Simulation summary

Mg6Ag2Ga in P-3m1, neutral Ga-on-Ag antisite, 36-atom cell
functional: HSE06 hybrid DFT
N(E) within ~0.4 eV of E_F: 0.269 states/eV per atom

Sc8P4Se3S in Fmm2
functional: HSE06 hybrid DFT
N(E) within ~0.4 eV of E_F: 0.291 states/eV per atom
mixing energy relative to Sc₂PSe and Sc₂PS in the Pmmn structure: 3.395 meV atom⁻¹

Sn₂CuAg₂ in Fmmm
functional: N12
N(E) within ~0.4 eV of E_F: 0.380 states/eV per atom

GaNb₄C₂ in R3̄m, neutral vacant Nb site (site 2 of 2), 28 atoms per supercell
functional: r2SCAN+SOC
N(E) within ~0.4 eV of E_F: 0.406 states/eV per atom

Sn₃TiS₇Te in P3m1
functional: r2SCAN meta-GGA
N(E) within ~0.4 eV of E_F: 0.267 states/eV per atom

AlPt₂TiSr in I4̄m2, Hg-for-Al substitution, 1 in every 5 substituted
functional: DFT-LDA
N(E) within ~0.4 eV of E_F: 0.922 states/eV per atom

CuIrSc₂ in P4/mmm
functional: WC
N(E) within ~0.4 eV of E_F: 0.619 states/eV per atom

Pt₁₆Sn₂W₉ in C2/m, middle one of the dopant pairs
functional: HSE06 hybrid DFT
N(E) within ~0.4 eV of E_F: 0.474 states/eV per atom

Ti2Ta5Nb in I4/mmm, neutral Nb-on-Ti antisite, 32-atom cell
functional: HSE12s
N(E) within ~0.4 eV of E_F: 1.235 states/eV per atom

La4Sb3O4 in C2, neutral La vacancy (site 2 of 3), 33-atom cell
functional: DFT (PBEsol)
N(E) within ~0.4 eV of E_F: 0.288 states/eV per atom

Sc₂Ca₂Sb₂P in I4/mmm, neutral vacant Ca site, 35 atoms per supercell
functional: DFT-LDA
N(E) within ~0.4 eV of E_F: 0.523 states/eV per atom

Ga₃RhCa in I4mm, neutral vacant Ga site (8-fold site), 25 atoms per supercell
functional: HSE06 hybrid DFT
N(E) within ~0.4 eV of E_F: 0.416 states/eV per atom

Pd₉CoFe₂ in P4/mmm, Ni-for-Co substitution, 1 in every 4 substituted
functional: r2SCAN+rVV10
remark: doubtful: the run may have ended in a false, metastable or unconverged electronic or spin state
N(E) within ~0.4 eV of E_F: 0.736 states/eV per atom
spin polarisation of the electronic states near the Fermi level: -41.89 %

Sn₈Cu₅Au₃ in P3̄m1, neutral Au-on-Sn antisite defect (site 4 of 4), 48 atoms per supercell
functional: r2SCAN+D3(BJ)
N(E) within ~0.4 eV of E_F: 0.327 states/eV per atom

PbO2 in Pnma, Nb substituting for Pb, 12.5% Nb
functional: r2SCAN meta-GGA
N(E) within ~0.4 eV of E_F: 0.081 states/eV per atom

Ga₄Mg₆Ba in P6̄m2, neutral vacant Mg site (12-fold site), 33 atoms per supercell
functional: MS1
N(E) within ~0.4 eV of E_F: 0.329 states/eV per atom